crystal & system & method & remark & result \\
\hline
the reaction MoO2Cl2* → MoO2Cl* + Cl* on Mo(110) precovered with 10.7 Si per nm² & 1.12 nm² cell & harmonic transition-state theory on rev-vdW-DF2 & this method missed its lab check on clean surfaces' barriers; may be too fast, as any rise to the separated fragments isn't counted & log10 of the fraction of gas-phase collisions with the surface that lead to reaction at 300 °C 0.0 \\
the reaction Ru(PhEt)(chd)* → Ru(chd)* + PhEt* on Ru(0001) precovered with 0.6 PhEt per nm² & 1.59 nm² cell, PhEt: ethylbenzene, chd: 1,3-cyclohexadiene & harmonic transition-state theory on optB88-vdW//rev-vdW-DF2 & the same calculation in rev-vdW-DF2 missed its lab check on clean surfaces' barriers; any barrier to entering the layer is left out; DFT didn't follow the whole path; may be too fast, as any rise to the separated fragments isn't counted & log10(s$_r$) at 300 °C, with s$_r$ the reactive sticking coefficient without blocking by the layer 0.0 \\